Simulation summary

| Compound | Symmetry | Case | Theory | Remark | Result |
|---|---|---|---|---|---|
| RhTi2 | I4/mmm, no. 139 | Si on the Ti site (SiTi), sublattice concentration 1/18 | r²SCAN+SOC | - | N(E) within ~0.4 eV of E_F 0.586 states/eV per atom |
| YNiP | P63/mmc | neutral Y-on-Ni antisite, 36-atom cell | DFT-PBEsol | doubtful: the average over energy may be far from the value at the Fermi level itself, and can even change the other way | N(E) within ~0.4 eV of E_F 0.493 states/eV per atom |
| In2S4Sc | Imma, no. 74 | Sn on the In site (SnIn) (4-fold site), sublattice concentration 1/8 | DFT-r2SCAN | - | N(E) within ~0.4 eV of E_F 0.267 states/eV per atom |
| Ba2Ge3Mg6 | P31m, no. 157 | - | DFT-HSE06 | - | N(E) within ~0.4 eV of E_F 0.318 states/eV per atom |
| Ni2Pt3Y | P6/mmm, no. 191 | Co on the Ni site (CoNi), sublattice concentration 1/12 | OFR2 | - | N(E) within ~0.4 eV of E_F 0.894 states/eV per atom; spin polarization P close to the Fermi level -3.39 %; total spin magnetic moment of the cell 1.069 μB; maximum spin magnetic moment on a single atom 1.497 μB |
| Cu8Ni4Sr | C2/m, no. 12 | Zn on the Ni site (ZnNi), sublattice concentration 1/8 | HSE12s | - | N(E) within ~0.4 eV of E_F 0.301 states/eV per atom |
| La4RuGa2 | P1 | - | DFT-HSE06 | - | N(E) within ~0.4 eV of E_F 0.637 states/eV per atom |
| Y5Si3 | P63/mcm | Hf substituting for Y (8-fold site), 1 in 20 | r²SCAN-L | - | N(E) within ~0.4 eV of E_F 0.637 states/eV per atom |
| Ni4PtSc5 | P4/mmm, no. 123 | neutral Pt antisite on the Sc site (PtSc) (site 2 of 3), supercell size: 40 atoms | SCAN+rVV10 | - | N(E) within ~0.4 eV of E_F 0.602 states/eV per atom |
| Co2Fe4NiPt | P4/mmm, no. 123 | neutral vacant Ni site (VNi), supercell size: 32 atoms | DFT-r2SCAN | - | N(E) within ~0.4 eV of E_F 0.780 states/eV per atom; spin polarization P close to the Fermi level -66.31 %; total spin magnetic moment of the cell 62.99 μB; maximum spin magnetic moment on a single atom 2.941 μB |
| Ir2MgTa | P4/mmm, no. 123 | neutral Mg antisite on the Ir site (MgIr), supercell size: 32 atoms | DFT-PBEsol | - | N(E) within ~0.4 eV of E_F 0.572 states/eV per atom |
| Pd3Se | P1, no. 1 | neutral vacant Pd site (VPd) (9-fold site), supercell size: 32 atoms | mBEEF | - | N(E) within ~0.4 eV of E_F 0.479 states/eV per atom |